Calculated properties

r2SCAN+rVV10 shifted to the HSE06 gap predicts that BiCa4ITe2 [I4/mmm, no. 139] has a calculated onset energy in excess of the band gap E_g of 0.19 eV, a direct optical absorption onset E_onset at 10 μm⁻¹ of 2.55 eV, an α at 589 nm (direct transitions only) of 3.3 per μm and an ideal solar cell efficiency η (thickness L = 0.5 μm, direct absorption) of 22.4 %. r2SCAN+rVV10 shifted to the HSE06 gap gives Bi4PaScSr2 [P2/m, no. 10] a calculated onset energy in excess of the band gap E_g of 0.18 eV, a direct optical absorption onset E_onset at 10 μm⁻¹ of 1.05 eV, an α at 589 nm (direct transitions only) of 50 per μm and an ideal solar cell efficiency η (thickness L = 0.5 μm, direct absorption) of 10.4 %. r2SCAN+U shifted to the HSE06 gap gives C4Fe3KO12 [C2, no. 5] a calculated onset energy in excess of the band gap E_g of 0.09 eV, a direct optical absorption onset E_onset at 10 μm⁻¹ of 3.16 eV, an α at 589 nm (direct transitions only) of 0.00 per μm and an ideal solar cell efficiency η (thickness L = 0.5 μm, direct absorption) of 14.0 %. r2SCAN shifted to the HSE06 gap with spin–orbit coupling predicts that IKO3U [P2_1/m, no. 11] has a calculated onset energy in excess of the band gap E_g of 0.00 eV, a direct optical absorption onset E_onset at 10 μm⁻¹ of 2.32 eV, an α at 589 nm (direct transitions only) of 0.00 per μm and an ideal solar cell efficiency η (thickness L = 0.5 μm, direct absorption) of 20.3 %. r2SCAN+rVV10 shifted to the HSE06 gap predicts that Rb2NdErTe4 [P2/m] (remark: 4f levels left out) has a calculated onset energy in excess of the band gap E_g of 0.74 eV, a direct optical absorption onset E_onset at 10 μm⁻¹ of 2.82 eV, an α at 589 nm (direct transitions only) of 0.14 per μm and an ideal solar cell efficiency η (thickness L = 0.5 μm, direct absorption) of 10.4 %. r2SCAN+U shifted to the HSE06 gap gives BaO6SrWY [P-1, no. 2] a calculated onset energy in excess of the band gap E_g of 0.38 eV, a direct optical absorption onset E_onset at 10 μm⁻¹ of 1.69 eV, an α at 589 nm (direct transitions only) of 6.4 per μm and an ideal solar cell efficiency η (thickness L = 0.5 μm, direct absorption) of 17.4 %. r2SCAN shifted to the HSE06 gap with spin–orbit coupling gives InAtBr2 [C2/m] a calculated onset energy in excess of the band gap E_g of 0.30 eV, a direct optical absorption onset E_onset at 10 μm⁻¹ of 2.60 eV, an α at 589 nm (direct transitions only) of 1.5 per μm and an ideal solar cell efficiency η (thickness L = 0.5 μm, direct absorption) of 17.4 %. r2SCAN+rVV10 shifted to the HSE06 gap predicts that CsRb2GaAs2 [Ibam] has a calculated onset energy in excess of the band gap E_g of 0.19 eV, a direct optical absorption onset E_onset at 10 μm⁻¹ of 1.92 eV, an α at 589 nm (direct transitions only) of 13 per μm and an ideal solar cell efficiency η (thickness L = 0.5 μm, direct absorption) of 26.5 %. r2SCAN+rVV10 shifted to the HSE06 gap predicts that Br6CeHg [P-31m, no. 162] has a calculated onset energy in excess of the band gap E_g of 0.06 eV, a direct optical absorption onset E_onset at 10 μm⁻¹ of 2.55 eV, an α at 589 nm (direct transitions only) of 0.00 per μm and an ideal solar cell efficiency η (thickness L = 0.5 μm, direct absorption) of 13.9 %. r2SCAN shifted to the HSE06 gap predicts that Li3ScSe6Tm2 [C2/m, no. 12] (remark: 4f levels left out) has a calculated onset energy in excess of the band gap E_g of 0.88 eV, a direct optical absorption onset E_onset at 10 μm⁻¹ of 3.34 eV, an α at 589 nm (direct transitions only) of 0.00 per μm and an ideal solar cell efficiency η (thickness L = 0.5 μm, direct absorption) of 2.1 %. r2SCAN shifted to the HSE06 gap predicts that Np2O7Rb2Sr [I4/mmm, no. 139] has a calculated onset energy in excess of the band gap E_g of 0.69 eV, a direct optical absorption onset E_onset at 10 μm⁻¹ of 3.74 eV, an α at 589 nm (direct transitions only) of 0.00 per μm and an ideal solar cell efficiency η (thickness L = 0.5 μm, direct absorption) of 2.3 %. r2SCAN shifted to the HSE06 gap predicts that Ag2LiS4U [P2/m, no. 10] has a calculated onset energy in excess of the band gap E_g of 0.12 eV, a direct optical absorption onset E_onset at 10 μm⁻¹ of 2.01 eV, an α at 589 nm (direct transitions only) of 15 per μm and an ideal solar cell efficiency η (thickness L = 0.5 μm, direct absorption) of 27.5 %. r2SCAN+rVV10 shifted to the HSE06 gap predicts that C12H10Br3N2Sb [P-1, no. 2] has a calculated onset energy in excess of the band gap E_g of 0.09 eV, a direct optical absorption onset E_onset at 10 μm⁻¹ of 3.25 eV, an α at 589 nm (direct transitions only) of 0.00 per μm and an ideal solar cell efficiency η (thickness L = 0.5 μm, direct absorption) of 9.8 %. r2SCAN shifted to the HSE06 gap predicts that AlFrH2 [Cmcm, no. 63] has a calculated onset energy in excess of the band gap E_g of 0.07 eV, a direct optical absorption onset E_onset at 10 μm⁻¹ of 1.48 eV and an ideal solar cell efficiency η (thickness L = 0.5 μm, direct absorption) of 31.0 %. r2SCAN shifted to the HSE06 gap with spin–orbit coupling predicts that AgBiCsRb [P2_1/m, no. 11] has a calculated onset energy in excess of the band gap E_g of 0.26 eV, a direct optical absorption onset E_onset at 10 μm⁻¹ of 1.92 eV, an α at 589 nm (direct transitions only) of 23 per μm and an ideal solar cell efficiency η (thickness L = 0.5 μm, direct absorption) of 25.7 %. r2SCAN+rVV10 shifted to the HSE06 gap predicts that Ag3PSe4 [I-42m, no. 121] has a calculated onset energy in excess of the band gap E_g of 0.14 eV, a direct optical absorption onset E_onset at 10 μm⁻¹ of 2.20 eV, an α at 589 nm (direct transitions only) of 7.9 per μm and an ideal solar cell efficiency η (thickness L = 0.5 μm, direct absorption) of 28.5 %. r2SCAN+rVV10 shifted to the HSE06 gap gives C18H14BrN3O2 [P-1, no. 2] a calculated onset energy in excess of the band gap E_g of 0.02 eV, a direct optical absorption onset E_onset at 10 μm⁻¹ of 2.36 eV, an α at 589 nm (direct transitions only) of 0.00 per μm and an ideal solar cell efficiency η (thickness L = 0.5 μm, direct absorption) of 15.1 %. r2SCAN shifted to the HSE06 gap predicts that O7Pr3Re [Cmcm, no. 63] (remark: 4f levels left out) has a calculated onset energy in excess of the band gap E_g of 0.13 eV, a direct optical absorption onset E_onset at 10 μm⁻¹ of 2.82 eV, an α at 589 nm (direct transitions only) of 0.39 per μm and an ideal solar cell efficiency η (thickness L = 0.5 μm, direct absorption) of 17.7 %. r2SCAN+rVV10 shifted to the HSE06 gap predicts that AuPS2 [Cm, no. 8] has a calculated onset energy in excess of the band gap E_g of 0.23 eV, a direct optical absorption onset E_onset at 10 μm⁻¹ of 1.48 eV, an α at 589 nm (direct transitions only) of 34 per μm and an ideal solar cell efficiency η (thickness L = 0.5 μm, direct absorption) of 24.7 %. r2SCAN+rVV10 shifted to the HSE06 gap predicts that In3PaSe8Y3 [R-3m, no. 166] has a calculated onset energy in excess of the band gap E_g of 0.42 eV, a direct optical absorption onset E_onset at 10 μm⁻¹ of 3.22 eV, an α at 589 nm (direct transitions only) of 0.86 per μm and an ideal solar cell efficiency η (thickness L = 0.5 μm, direct absorption) of 16.5 %. r2SCAN+U shifted to the HSE06 gap predicts that CoFe2O24P6V3 [P1, no. 1] has a calculated onset energy in excess of the band gap E_g of 0.03 eV, a direct optical absorption onset E_onset at 10 μm⁻¹ of 2.91 eV, an α at 589 nm (direct transitions only) of 1.5 per μm and an ideal solar cell efficiency η (thickness L = 0.5 μm, direct absorption) of 23.1 %. r2SCAN shifted to the HSE06 gap predicts that Ba2Cu3O6Tm [P4/mmm, no. 123] (remark: 4f levels left out) has a calculated onset energy in excess of the band gap E_g of 0.69 eV, a direct optical absorption onset E_onset at 10 μm⁻¹ of 3.72 eV, an α at 589 nm (direct transitions only) of 0.00 per μm and an ideal solar cell efficiency η (thickness L = 0.5 μm, direct absorption) of 2.1 %. r2SCAN shifted to the HSE06 gap gives FNSr [C2/m, no. 12] a calculated onset energy in excess of the band gap E_g of 0.33 eV, a direct optical absorption onset E_onset at 10 μm⁻¹ of 2.40 eV, an α at 589 nm (direct transitions only) of 0.00 per μm and an ideal solar cell efficiency η (thickness L = 0.5 μm, direct absorption) of 12.5 %. r2SCAN shifted to the HSE06 gap gives Ca2ThH8 [Immm] a calculated onset energy in excess of the band gap E_g of 1.07 eV, a direct optical absorption onset E_onset at 10 μm⁻¹ of 3.49 eV, an α at 589 nm (direct transitions only) of 0.00 per μm and an ideal solar cell efficiency η (thickness L = 0.5 μm, direct absorption) of 1.4 %. r2SCAN+rVV10 shifted to the HSE06 gap predicts that Cu2ScTe4Y [P2/m, no. 10] has a calculated onset energy in excess of the band gap E_g of 0.84 eV, a direct optical absorption onset E_onset at 10 μm⁻¹ of 1.82 eV, an α at 589 nm (direct transitions only) of 26 per μm and an ideal solar cell efficiency η (thickness L = 0.5 μm, direct absorption) of 12.4 %. r2SCAN+rVV10 shifted to the HSE06 gap predicts that Ca2Cl9Cs3Tl [P-3m1, no. 164] has a calculated onset energy in excess of the band gap E_g of 0.15 eV, a direct optical absorption onset E_onset at 10 μm⁻¹ of 1.06 eV, an α at 589 nm (direct transitions only) of 0.00 per μm and an ideal solar cell efficiency η (thickness L = 0.5 μm, direct absorption) of 2.6 %. r2SCAN+rVV10 shifted to the HSE06 gap predicts that AtBr2Y2 [C2/m, no. 12] has a calculated onset energy in excess of the band gap E_g of 0.22 eV, a direct optical absorption onset E_onset at 10 μm⁻¹ of 1.36 eV, an α at 589 nm (direct transitions only) of 34 per μm and an ideal solar cell efficiency η (thickness L = 0.5 μm, direct absorption) of 25.4 %. r2SCAN shifted to the HSE06 gap gives MnO6ScTl2 [P1, no. 1] a calculated onset energy in excess of the band gap E_g of 0.03 eV, a direct optical absorption onset E_onset at 10 μm⁻¹ of 3.48 eV, an α at 589 nm (direct transitions only) of 4.4 per μm and an ideal solar cell efficiency η (thickness L = 0.5 μm, direct absorption) of 28.8 %. r2SCAN+rVV10 shifted to the HSE06 gap predicts that InMnScTe3 [Cmcm, no. 63] has a calculated onset energy in excess of the band gap E_g of 0.28 eV, a direct optical absorption onset E_onset at 10 μm⁻¹ of 2.03 eV, an α at 589 nm (direct transitions only) of 14 per μm and an ideal solar cell efficiency η (thickness L = 0.5 μm, direct absorption) of 24.4 %. r2SCAN+rVV10 shifted to the HSE06 gap predicts that InSe2V [Cm, no. 8] has a calculated onset energy in excess of the band gap E_g of 0.22 eV, a direct optical absorption onset E_onset at 10 μm⁻¹ of 0.93 eV, an α at 589 nm (direct transitions only) of 33 per μm and an ideal solar cell efficiency η (thickness L = 0.5 μm, direct absorption) of 9.4 %. r2SCAN+rVV10 shifted to the HSE06 gap predicts that As5HSr8 [I-4, no. 82] has a calculated onset energy in excess of the band gap E_g of 0.23 eV, a direct optical absorption onset E_onset at 10 μm⁻¹ of 2.47 eV, an α at 589 nm (direct transitions only) of 0.00 per μm and an ideal solar cell efficiency η (thickness L = 0.5 μm, direct absorption) of 15.7 %. r2SCAN+rVV10 shifted to the HSE06 gap gives CsHgPuS3 [Cmcm, no. 63] a calculated onset energy in excess of the band gap E_g of 0.16 eV, a direct optical absorption onset E_onset at 10 μm⁻¹ of 2.60 eV, an α at 589 nm (direct transitions only) of 0.36 per μm and an ideal solar cell efficiency η (thickness L = 0.5 μm, direct absorption) of 17.3 %.